DFT results

We ran HISS on orthorhombic Zr<sub>3</sub>N<sub>2</sub>(100) (Immm) (9.8 Å film) and found that its calculated energy band gap is 0.00 eV.
We ran HSEsol on tetragonal Mg<sub>2</sub>Ru<sub>2</sub>P(100) (P4/mbm) (9.0 Å film) and found that its calculated energy band gap is 0.00 eV.
When the (010) surface of AgMnBr3 (C2/m) (12.2 Å film) is calculated with HSE, the calculated energy band gap is 3.80 eV.
We ran HSEsol on orthorhombic TaAu<sub>5</sub>(010) (Amm2) (8.4 Å film) and found that its calculated energy band gap is 0.00 eV.
We ran HSE on GdCuCd (P-62m) and found that its calculated energy band gap is 0.00 eV.
We ran HSE on trigonal Zr<sub>2</sub>N<sub>2</sub>Te (P-3m1) and found that its calculated energy band gap is 0.00 eV.
We ran r2SCAN+rVV10 on the (100) surface of TiAuAl (I4mm) (8.8 Å film) and found that its calculated energy band gap is 0.00 eV.
When a (001) slab of La<sub>5</sub>P<sub>4</sub>As (about 11 Å thick ({110} on the underlying cubic axes), with Ce for the outermost La) is calculated with HSE, the calculated energy band gap is 0.00 eV.